First-principles data

- Ba$_3$Pd$_7$In$_2$(1 0 0) slab in C2/m, No. 12, slab thickness = 14.0 Å: HSE (remark: doubtful: it includes the strain energy of another functional's geometry) surface energy 0.82 J/m2
- Cs2UI6 (cesium uranium iodide) in P-3m1, (10-10) surface plane, film thickness 7.1 Å: PET-OMat-S (machine-learned potential) surface energy 0.04 J/m2
- Zr$_2$TiNbN$_4$(11$\bar{2}$0) slab in P$\bar{6}$m2, No. 187, slab thickness = 4.6 Å: BEEF-vdW (remark: doubtful: it includes the strain energy of another functional's geometry) surface energy 2.40 J/m2
- AgZnGaS$_3$(0 1 0) slab in Cm, No. 8, slab thickness = 5.7 Å: r2SCAN+D3(BJ) (remark: doubtful: it includes the strain energy of another functional's geometry) surface energy 0.62 J/m2
- YInSnBr$_6$(11$\bar{2}$0) slab in P312, No. 149, slab thickness = 14.8 Å: SOGGA (remark: doubtful: it includes the strain energy of another functional's geometry) surface energy 0.19 J/m2
- Zr$_2$PdGa(1 1 0) slab in P4/mmm, No. 123, slab thickness = 8.5 Å: WC (remark: doubtful: it includes the strain energy of another functional's geometry) surface energy 1.72 J/m2
- ZnSnAsSb(0 1 0) slab in Cc, No. 9, slab thickness = 4.3 Å: LDA (remark: doubtful: it includes the strain energy of another functional's geometry) surface energy 0.61 J/m2
- EuIrSn$_2$(0 0 1) slab in Cmcm, No. 63, slab thickness = 3.7 Å: HSE (remark: doubtful: it includes the strain energy of another functional's geometry) surface energy 1.06 J/m2
- RbNa$_5$As$_2$(0 1 0) slab in Immm, No. 71, slab thickness = 8.9 Å: MACE-MPA-0 (machine-learned potential) surface energy 0.22 J/m2
- BaZn$_2$AlSn(1 0 0) slab in I4mm, No. 107, slab thickness = 9.2 Å: HSE12+SOC (remark: doubtful: it includes the strain energy of another functional's geometry) surface energy 0.78 J/m2
- InGa$_3$Al$_2$N$_6$(1 0 0) slab in C2, No. 5, slab thickness = 14.4 Å: HISS+SOC (remark: doubtful: it includes the strain energy of another functional's geometry) surface energy 2.18 J/m2
- Y$_5$PtAu$_4$(1 0 1) slab in P4/mmm, No. 123, slab thickness = 6.9 Å: HSE12s (remark: doubtful: it includes the strain energy of another functional's geometry) surface energy 1.21 J/m2
- intermetallic Ti2PtAgAl2 in P-6m2, (11-20) surface plane, film thickness 6.6 Å: PET-OMat-S (machine-learned potential) surface energy 1.53 J/m2
- TiPtGe2 in Pmc21, (010) surface, 6.4 Å film: PET-OMat-S (machine-learned potential) surface energy 1.25 J/m2
- Pb2SeTe in I41/amd, (100) surface, 12.6 Å film: LDA (remark: doubtful: it includes the strain energy of another functional's geometry) surface energy 0.28 J/m2
- RhSn4 in I41/acd, (110) surface, 8.9 Å film: HSE03 (remark: doubtful: it includes the strain energy of another functional's geometry) surface energy 0.70 J/m2
- Mg$_3$La$_4$Sc(1 1 0) slab in P4/mmm, No. 123, slab thickness = 13.7 Å: HSE (remark: doubtful: it includes the strain energy of another functional's geometry) surface energy 0.88 J/m2
- Ba$_2$AgSi(11$\bar{2}$0) slab in R3m, No. 160, slab thickness = 9.1 Å: BEEF-vdW (remark: doubtful: it includes the strain energy of another functional's geometry) surface energy 0.50 J/m2
- SrPt2ZnGe in I-4m2, (100) surface, 10.8 Å film: BEEF-vdW (remark: doubtful: it includes the strain energy of another functional's geometry) surface energy 0.87 J/m2
- AgBO$_2$(1 1 0) slab in I$\bar{4}$2d, No. 122, slab thickness = 8.2 Å: r²SCAN surface energy 0.39 J/m2
- LaYS2 in R-3m, (11-20) surface, 3.9 Å film: MS-PBEl (remark: doubtful: it includes the strain energy of another functional's geometry) surface energy 0.96 J/m2
- Zn$_3$Se$_2$Te(1 0 0) slab in I$\bar{4}$m2, No. 119, slab thickness = 8.2 Å: PBEsol+U (remark: doubtful: it includes the strain energy of another functional's geometry) surface energy 0.38 J/m2
- In2ZrCl6 in C2/m, (001) surface, 17.2 Å film: PET-MAD-S 1.6 (machine-learned potential) (remark: doubtful) surface energy 0.02 J/m2
- Lu$_2$BiO$_2$(1 0 1) slab in I4/mmm, No. 139, slab thickness = 7.2 Å: HSE (remark: doubtful: it includes the strain energy of another functional's geometry) surface energy 0.99 J/m2
- CaNiGe in P4/nmm, (100) surface, 10.3 Å film: LDA (remark: doubtful: it includes the strain energy of another functional's geometry) surface energy 1.13 J/m2
- WRh$_3$(10$\bar{1}$0) slab in P6$_3$/mmc, No. 194, slab thickness = 9.4 Å: HSE (remark: doubtful: it includes the strain energy of another functional's geometry) surface energy 2.65 J/m2
- inverse Heusler Mn$_2$CoSb(1 1 0) slab, slab thickness = 8.3 Å: PET-OMat-S (machine-learned potential) surface energy 1.14 J/m2
- Ta5NbMo6 in Immm, (001) surface, 13.5 Å film: HSE12s (remark: doubtful: it includes the strain energy of another functional's geometry) surface energy 3.07 J/m2
- Sc$_4$TiO$_4$Se$_4$(1 0 0) slab in C2/m, No. 12, slab thickness = 19.7 Å: r²SCAN surface energy 0.91 J/m2
- Fe$_2$Ir(1 0 0) slab in C2/m, No. 12, slab thickness = 12.5 Å: HSE (remark: doubtful: it includes the strain energy of another functional's geometry) surface energy 2.62 J/m2
- CoCu$_3$(0 1 0) slab in C2/m, No. 12, slab thickness = 7.4 Å: MACE-MPA-0 (machine-learned potential) surface energy 1.65 J/m2
- ScAlGe(1 0 0) slab in P4/nmm, No. 129, slab thickness = 3.9 Å: BEEF-vdW (remark: doubtful: it includes the strain energy of another functional's geometry) surface energy 1.21 J/m2